the Cs-Cu-In compound CsCu₂In₉ (No. 191) was studied in r2SCAN+rVV10, where its average volume per atom equals 25.5 Å³/atom. Within DFT (r2SCAN), the (101) facet of Mn-Ir compound MnIr₂ (No. 8) is found to have a surface energy per unit area of 2.38 J/m2. double perovskite Ba₂CaO₆Te was studied in hybrid DFT (HSE06), where its HSE06 bulk modulus equals 115 GPa, its shear modulus (HSE06) equals 69 GPa and its Young's modulus calculated with HSE06 equals 172 GPa. Interstitial Se in MnFe4Si3 (Amm2) was studied in DFT (r2SCAN), where its single-atom selenium binding energy in the host equals -2.57 eV, its effective volume of one added selenium atom equals 12.9 Å^3 and its net spin moment change of the simulation cell after inserting one selenium atom equals -3.95 Bohr magnetons. Within PBE0, the gold scandium indium fluoride AuSc₇In₈F₄₈ (No. 148) is found to have a calculated electronic band gap of 3.90 eV. Within DFT (r2SCAN), the (100) facet of calcium silver antimonide CaAgSb (No. 62) is found to have a surface energy per unit area of 0.74 J/m2. Rb2LiSbCl6 (Fm-3m) was studied in hybrid DFT (HSE06), where its calculated electronic band gap equals 3.73 eV. Within the study of doping limits (r2SCAN+rVV10, against HSE06's band edges), Bi3AsSe3 (R3m) is found to have a Fermi-level limit for hole doping, measured upward from the top of the valence band of -0.12 eV and an n-type doping limit below the CBM of 0.23 eV.